At the HSE06 level, Ba4Ti3O10 (barium titanium oxide) in Fmm2, no. 42 shows a calculated E_g (direct) of 4.08 eV and a calculated E_g (with SOC) of 3.84 eV.

According to r²SCAN+rVV10 shifted to the HSE06 gap, 2H-VSe2 in P63/mmc has a n(E ⊥ c) at 589 nm of 4.20 and a n_c(589 nm) of 3.36.

According to r2SCAN, RbNaSnF6 (rubidium sodium tin fluoride) in P-31c, no. 163 has a calculated SOC-corrected minimum direct gap of 6.55 eV.

According to r2SCAN, RbAlF4 in P4/mbm has an absolute value of eQV_zz/h at the aluminum nucleus of 9.29 MHz and a max. NQR freq. (Al) of 2.79 MHz.